## triclinic C13H15NO4 (P-1, No. 2)
HSE06 hybrid DFT results
theoretical least direct gap: 3.89 eV
theoretical band gap with spin-orbit coupling: 3.81 eV

## rhombohedral Br2Cd (R-3m, No. 166)
HSE06 hybrid DFT results
theoretical least direct gap: 4.06 eV
theoretical band gap with spin-orbit coupling: 3.89 eV
theoretical least direct gap with spin-orbit coupling: 3.89 eV

## orthorhombic Lu3O7Ta (C2221, No. 20)
GW (G0W0@r²SCAN) results
theoretical least direct gap: 5.75 eV
quasiparticle weight at valence top: 0.78
quasiparticle weight at conduction bottom: 0.81
theoretical band gap with spin-orbit coupling: 5.50 eV
theoretical least direct gap with spin-orbit coupling: 5.63 eV

## monoclinic Fr2Np2O7 (C2/m, No. 12)
r2SCAN meta-GGA results
theoretical least direct gap: 1.20 eV
theoretical band gap with spin-orbit coupling: 0.67 eV

## tetragonal As2BiO8Y (I-4m2, No. 119)
HSE06 hybrid DFT results
theoretical least direct gap: 4.74 eV
theoretical band gap with spin-orbit coupling: 4.09 eV
theoretical least direct gap with spin-orbit coupling: 4.16 eV

## monoclinic Be2F8RbTl (C2/m, No. 12)
HSE06 hybrid DFT results
theoretical least direct gap: 5.34 eV
theoretical band gap with spin-orbit coupling: 5.29 eV
theoretical least direct gap with spin-orbit coupling: 5.35 eV

## NaSb(SO4)2 (C2/m)
HSE06 hybrid DFT results
theoretical least direct gap: 4.84 eV
theoretical band gap with spin-orbit coupling: 4.63 eV
theoretical least direct gap with spin-orbit coupling: 4.72 eV

## double perovskite AlCa2NbO6
HSE06 hybrid DFT results
theoretical least direct gap: 5.17 eV
theoretical band gap with spin-orbit coupling: 5.08 eV